First-principles data

Task: estimate the N12 result for Ca substituting for Sn in LiNbO3-type ZnSnO3 [R3c] (1 in 8).
Answer: total magnetization of the cell 1.999 Bohr magnetons and maximum local spin moment 0.198 Bohr magnetons